According to PBE0-D3(BJ)//ωB97X-D3(BJ) (ωB97X-V for some structures), the homogeneous gas-phase silylation step NiCl2 + SiHCl3 → Ni(SiCl3)Cl + HCl (remark: not checked against measurements; the saddle lies below the separated products) has an enthalpy of activation at 298 K (singlet pathway, from separated reactants) of 78.1 kJ/mol.